HSE06 predicts that B on C's site next to Ge on Si's site in 4H-SiC (space group P63mc) (4H polytype, charge +1, spin 1, on the hexagonal site of Si and the quasi-cubic site of C, about C1 symmetry, nucleus: C with 3 Si at 1.88 to 1.89 Å and 1 Ge at 1.96 Å, 3.18 Å from the atom with the most spin) (remark: the ground state is unsure) has an isotropic ¹³C hyperfine coupling constant of 5.54 MHz, a dipolar part of the ¹³C hyperfine interaction, (A∥ − A$_{iso}$)/2 of 5.54 MHz, a Voronoi spin population of the atom of 0.119 electrons, a local s-channel spin population (PAW-sphere projection) of 0.004 electrons and a spin-up minus spin-down p occupation in the atom's PAW sphere of 0.072 electrons.
PBEsol on HSE06 geometries gives $\mathrm{Cr_{C}}$ in C (space group Fd$\bar{3}$m, cubic) (charge -1, spin 1/2, about D2d symmetry, nucleus: C with 4 C at 1.52 to 1.54 Å, 5.05 Å from the atom with the most spin, mean of 4 alike) an isotropic ¹³C hyperfine coupling constant of 2.18 MHz, a dipolar part of the ¹³C hyperfine interaction, (A∥ − A$_{iso}$)/2 of 0.14 MHz and a Voronoi spin population of the atom of 0.001 electrons.